MgLaSn2 (P4/mmm) by PBEsol => frequency of the lowest Γ-point optical mode (negative values denote imaginary frequencies) 68.78 cm^-1
HfRuIrAl (#216), uniaxially strained by +1% along [111] by PBEsol => frequency of the lowest Γ-point optical mode (negative values denote imaginary frequencies) 168.9 cm^-1
hexagonal-diamond Ge, -1.2% equibiaxial strain in (11-20) by PBEsol => frequency of the lowest Γ-point optical mode (negative values denote imaginary frequencies) 46.42 cm^-1
TiAg (#51), +2.4% equibiaxial strain in (010) by r2SCAN => frequency of the lowest Γ-point optical mode (negative values denote imaginary frequencies) 79.90 cm^-1
Y<sub>2</sub>CuAl (#225) by r2SCAN => frequency of the lowest Γ-point optical mode (negative values denote imaginary frequencies) 62.85 cm^-1
ZrAuAg<sub>4</sub> (#191) by SevenNet-l3i5 (machine-learned potential) => frequency of the lowest Γ-point optical mode (negative values denote imaginary frequencies) 21.80 cm^-1
Hf<sub>3</sub>Ru<sub>2</sub>Cu (#123) by PET-OMat-S (machine-learned potential) => frequency of the lowest Γ-point optical mode (negative values denote imaginary frequencies) 66.74 cm^-1
Cu<sub>2</sub>CdTiS<sub>2</sub>Se<sub>2</sub> (#42) by HSE06 => frequency of the lowest Γ-point optical mode (negative values denote imaginary frequencies) 53.56 cm^-1